First-principles data

K3W4O12 [P4/mmm] by PBEsol → theoretical density 7.38 g/cm³, DOS at the Fermi level 0.18 per eV per atom
copper niobium selenide (Cu3NbSe4) [I-42m] by HSE06 → net magnetic moment μ 0.00 Bohr magnetons per atom
KBa2Hf2SbO9 [P-3m1] by r2SCAN → theoretical density 7.42 g/cm³, E_hull (compound itself excluded from the hull) -20 meV per atom, crystal binding energy relative to isolated atoms 6.10 eV atom⁻¹
Mn4O2I3Br [Amm2] by r2SCAN → largest altermagnetic band splitting 0.74 eV, average AM spin splitting 0.241 eV, E(lowest non-altermagnetic order) − E(lowest altermagnetic order) 0.2 meV per magnetic atom
Fe2HfBr10 [C2/m], element: Fe by PBEsol+U+V (U and V by linear response) → highest PBEsol+U+V on-site magnetic moment 3.93 μB
VCr2B2C [Cmmm] by r2SCAN → bulk modulus B 275 GPa
Ni2BeSi2 [P-3m1] by PBEsol → atomic volume 11.2 Å^3/atom
Li3AlMo2O6 [R3m] by r2SCAN+U → absolute spin polarisation at the Fermi level 0.0 %
Bi2O2(SeO3) [Aem2] by r2SCAN → atomic volume 15.2 Å^3/atom
LiBa2InS4 [I-4] by r2SCAN+rVV10 → formation energy per atom -1.71 eV atom⁻¹
K4Hg2I3Br5 [P1] by r2SCAN+rVV10 → atomic volume 36.9 Å^3/atom
KAu4In4 [I4/m], NM calculation by r2SCAN → formation energy per atom -0.25 eV atom⁻¹
U3Os3Sb4 [I-43d], NM calculation by r2SCAN+rVV10 → theoretical density 13.71 g/cm³, crystal binding energy relative to isolated atoms 5.67 eV atom⁻¹, DOS at the Fermi level 0.129 per eV per atom
LiSrAs [P-62m] by r2SCAN with spin-orbit coupling → r2SCAN VBM valley splitting 0.000 meV
P2S2Br4 [P1] by r2SCAN+D4 → net magnetic moment μ 0.00 Bohr magnetons per atom
wurtzite zinc telluride by r2SCAN+rVV10 → modulus of elasticity in shear 25 GPa, Young's modulus E 64 GPa [observed: ZnTe (F-43m): shear modulus 23.5 GPa, Young's modulus 61.3 GPa (bulk sample, nanoindentation)]